{"formula": "As-for-S substitution in a freestanding 1T-phase HfS2 monolayer", "xc": "hybrid DFT (HSE06)", "remark": "such values missed their lab check", "(0/-) defect level above the top of the valence band [eV]": 0.92, "(0/-) defect level below the bottom of the conduction band [eV]": 1.26, "absolute (0/-1) transition level (vacuum level = 0) [eV]": -6.14}
{"formula": "pristine Rh(111)", "case": "I atom (bonded to 3 Rh of the surface; one of 2 alike) of reacted SiH2I2 (split into SiH (on Rh), H (on Rh) and 2 × I (on Rh)), adsorption density 1.01 nm⁻²", "xc": "RPBE ΔSCF on r2SCAN+rVV10 geometries", "remark": "not checked against measurements; other products may be lower", "ΔEB(I 3d5/2) relative to Si-bonded I in SiH2I2 gas with the surface's pre-adsorption work function added [eV]": -1.84}
{"formula": "amorphous phase of In-Ga-Zn-O with 4:1:1 cation stoichiometry", "case": "O atom (bonded to 2 In, 1 Ga and 1 Zn; 3.56 Å from the defect) at interstitial H (charge +1; as a hydroxyl; nearest metals Zn at 2.3 Å, In at 2.6 Å, Ga at 2.7 Å, In at 2.7 Å and In at 2.9 Å)", "xc": "DFT (r2SCAN)", "remark": "not checked against measurements; a learned potential made the glass; includes a lasting rearrangement of the glass; without the cell's charged background, about 0.2 eV higher per unit of positive charge; with the core hole its sign may differ", "initial-state O 1s core-level binding energy shift relative to the O average in the defect-free film [eV]": 0.46, "ΔEB(O 1s, initial state) with respect to the same site in the defect-free cell [eV]": 0.46}
{"formula": "amorphous Ta2O5 film surface with an areal OH density of 4.7/nm²", "case": "reaction O-H* + MoO2Cl2 → O-MoO2Cl* + HCl, 1.27 nm² surface unit cell", "xc": "r2SCAN+rVV10", "remark": "this method missed its lab check on barriers; a higher saddle may lie on the way; a lower path may exist; a proton moves first, over the path's highest saddle; includes a surface proton's move; one patch of a glass that a learned potential made; other bonds change too; the slab has a lower form", "barrier height measured from the adsorbed state [eV]": 0.52}
{"formula": "aminated m-HfO2(001) with 3.8 bridging NH2 and 3.8 bridging OH per nm²", "case": "etch step *Hf + *OH + HF(g) → *Hf-F + H2O(g) (HF turning OH into H2O), surface unit cell of 1.06 nm²", "xc": "r2SCAN+rVV10", "remark": "the surface is metastable, as it has a lower form", "Bader charge of the reacting O atom at the transition state [e]": -1.35, "Bader charge of the reacting F atom at the transition state [e]": -0.78, "Bader charge of the reacting H atom at the transition state [e]": 0.68}
{"formula": "electron-impact ion-pair formation from gas-phase MoH2F3 giving rearranged MoH2F2⁺ and F⁻", "xc": "ωB97M-V//ωB97X-D3(BJ)", "remark": "not checked against measurements", "minimum energy thermochemically required for the reaction at 0 K [eV]": 9.86}
{"formula": "Pt(PF3)4 → Pt(PF3)3 + PF3 (gas phase)", "xc": "r2SCAN-D4//ωB97X-D3(BJ)", "remark": "not checked against measurements", "bond dissociation energy (BDE) at 0 K [eV]": 1.41}
{"formula": "bismuth-doped 4H-SiC (P6_3mc) with [Bi_Si] = 7.6×10²⁰ cm⁻³ (1.56% of that sublattice)", "case": "ordered array of neutral impurities on quasi-cubic (k) sites, 4 nearest-neighbor C, pure host's r2SCAN lattice, local symmetry 3m, spin-orbit coupling neglected", "xc": "DFT (r2SCAN)", "remark": "not checked against measurements; another form is close in energy, and other methods may prefer it; its carriers are neither clearly free nor bound; the conduction band edge is ill-defined", "ΔE of the lowest split CBM level (doped minus undoped) [eV]": -0.456, "spectral weight of the lowest level formed by splitting of the conduction band edge Ec [%]": 11, "E(2nd-lowest split CBM level, doped) − E_CBM(undoped) [eV]": -0.045, "spectral weight carried by the second-lowest level arising from the conduction-band-edge splitting [%]": 65, "3rd-lowest CBM sublevel shift (doped minus undoped) [eV]": 0.053, "spectral weight of the third-lowest level into which the conduction band edge splits [%]": 18}
{"formula": "planar-constrained hexagonal h-AlN with 16.7% of the cations replaced by Mg and 16.7% by Hf", "case": "zero external stress, random alloy modelled by one Al32Mg8Hf8N48 SQS", "xc": "DFT (r2SCAN)", "remark": "not checked against measurements", "cell parameter a [angstrom]": 3.416, "c [angstrom]": 4.286}
{"formula": "B in place of one Si atom in the top plane of the Ni/Si-terminated NiSi(010) surface", "case": "axes b < a < c", "xc": "rev-vdW-DF2", "remark": "run without spin, though it may be magnetic", "vertical position of B above the clean surface's outermost atoms [angstrom]": -0.63, "shift of B from its lattice site [angstrom]": 0.71, "B–Ni NN distance [angstrom]": 1.99, "B–Si NN distance [angstrom]": 2.24, "partial charge on B from Bader analysis [e]": -0.14, "maximum atomic displacement d_max in the host [angstrom]": 0.14}
{"formula": "α-cristobalite SiO2(101) with 4.9 single Si-OH groups per nm²", "case": "reaction O-SiMe3* + ZrCp(NMe2)3 → O-Zr(C5H5)(NMe2)2* + SiMe3(NMe2) (inhibitor's displacement; following O-H* + SiMe3(NMe2) → O-SiMe3* + HNMe2; the grafted Si is bonded to one O of the surface), surface cell area 1.63 nm²", "xc": "HSE06-D3(BJ)//r2SCAN+rVV10", "remark": "not checked against measurements; includes a rearrangement after desorption", "desorption energy of the gaseous product [eV]": -1.03}
{"formula": "rutile TiO2 with 1 Ti replaced by Mg and 2 interstitial hydrogen in a supercell of 8 formula units", "case": "most stable configuration found, cell and ions fully relaxed, Cm symmetry, ideal rutile axes (a ≤ b)", "xc": "r2SCAN+rVV10", "remark": "this method missed its lab check; undoped rutile TiO2 comes out much too soft", "frequency of the soft mode polarized along a [1/cm]": 229, "b-axis soft-mode frequency [1/cm]": 243, "soft TO mode frequency for E ∥ c [1/cm]": 112, "relative weight of the soft mode in the phonon part of the permittivity (E ∥ a)": 0.45, "soft-mode fraction of the ionic dielectric tensor component ε_ion,bb": 0.56, "soft-mode fraction of the ionic dielectric tensor component ε_ion,cc": 0.41}